{"formula": "HCOOH* → HCOO* + H* on Mo(110) precovered with 10.7 F/nm²", "case": "1.12 nm² cell", "xc": "harmonic transition-state theory on RPBE//rev-vdW-DF2", "remark": "the layer has a lower arrangement that the search missed; the barrier may be too high, as the path starts above the reactants' lowest state; any barrier to entering the layer is left out", "log10(sr) at 300 °C, with sr the reactive sticking coefficient without blocking by the layer": -6.2}
{"formula": "gaseous Hf(NEt2)3", "case": "name: tris(diethylamido)hafnium", "xc": "ωB97X-D3(BJ)", "net atomic charge of hafnium in the Hirshfeld scheme [e]": 0.45, "least positive Hirshfeld charge on one diethylamido ligand [e]": -0.15, "most positive Hirshfeld charge on one diethylamido ligand [e]": -0.14, "Hirshfeld atomic spin population of hafnium": 0.84, "Hirshfeld spin population on each diethylamido ligand": 0.06}
{"formula": "clean Ru(0001) surface", "case": "3-hexyne adsorbed, 1.01 nm² cell", "xc": "transition-state theory on optB88-vdW//r2SCAN+rVV10", "remark": "not checked against measurements", "Arrhenius E_des for intact molecular desorption at 250 °C [eV]": 3.03, "decadic logarithm of the molecular desorption rate constant in s⁻¹ at 150 °C": -17.3, "decadic logarithm of the molecular desorption rate constant in s⁻¹ at 250 °C": -10.4, "decadic logarithm of the molecular desorption rate constant in s⁻¹ at 350 °C": -5.7, "decadic logarithm of the molecular desorption rate constant in s⁻¹ at 450 °C": -2.4}
{"formula": "first transition state in the aqueous cleavage of the P-O bond of PO(OH)2-OSi(OH)3 (a cluster model of phosphosilicate glass) by water", "case": "3 further explicit waters, in pure water, associative path; at this point: P-O forms and H transfer", "xc": "ωB97M-V/SMD//B3LYP-D4", "Wiberg bond order between the central P and the leaving O": 0.56, "q_IAO(central P) [e]": 2.19, "charge of the departing O atom in the intrinsic atomic orbital basis [e]": -1.02, "forming-bond P–O Wiberg index": 0.50}
{"formula": "reaction SiBr2N(CH3)2* → SiBrN(CH3)2* + Br* on Si-terminated ZrSi2(021) (axes c < a < b)", "xc": "rev-vdW-DF2", "remark": "this method missed its lab check; no saddle, as the path falls straight to the products", "forward barrier on the proposed reaction coordinate, measured from the adsorbed reactant [eV]": 0.01}
{"formula": "Si0.5Ge0.5(100)-(2×1) slab with one H adsorbed on each atom of the surface dimers", "case": "Ge2H6 adsorbed, 1.22 nm² cell", "xc": "rev-vdW-DF2//r2SCAN+rVV10", "remark": "not checked against measurements; one random arrangement of the alloy", "molecular adsorption energy (negative if bound) [eV]": -0.34}
{"formula": "neutral loss of NH2 on electron ionization of gaseous Ir(NH2)2 (products: Ir(NH2)⁺ + NH2 + 2 e⁻)", "xc": "B2GP-PLYP-D3(BJ)//ωB97X-D3(BJ)", "remark": "not checked against measurements", "thermochemical reaction threshold ΔE(0 K) [eV]": 11.75}
{"formula": "rutile O2Ti", "case": "B interstitial", "xc": "r2SCAN with HSE06 band edges", "remark": "a lower state may be missing; a further charge may be stable", "most positive stable charge state [e]": 3, "lowest stable charge state q [e]": 1}